Simulation summary

[PET-OMat-S (machine-learned potential)] aluminum gallium nitride AlGaN2 [P3m1], (11-20) surface, 7.9 Å film: surface energy = 1.96 J/m²
[DFT (PBE)] α-Ti [P63/mmc], (10-10) surface, 7.6 Å film: surface energy = 2.02 J/m² [experiment: Ti (P63/mmc): mean surface energy = 1.7 J/m²]